DFT results

compound & case & functional & result \\
\hline
SiCl3 on Si-terminated Mo3Si(110) with 5.9 preadsorbed Si atoms per nm² & 1.35 nm² cell & rev-vdW-DF2 & shortest interfacial Si–Mo bond, adsorbate Si to surface Mo 2.60 angstrom; shortest adsorbate-surface Si-Si bond length 2.85 angstrom; longest chlorine-silicon bond length in the adsorbate 2.13 angstrom \\
cyclo[CH(SiCl2)CHCHCHCH]/Mo5Si3(110) adsorption system (Si-terminated surface) & - & rev-vdW-DF2 & shortest interfacial Si–Mo bond, adsorbate Si to surface Mo 2.48 angstrom; shortest interfacial Cl–Mo bond, adsorbate Cl to surface Mo 2.68 angstrom; shortest interfacial C–Si bond, adsorbate C to surface Si 1.94 angstrom; longest chlorine-silicon bond length in the adsorbate 2.20 angstrom; internal Si-C bond length of the adsorbate 1.93 angstrom; length of the longest C-C bond within the adsorbed species 1.57 angstrom \\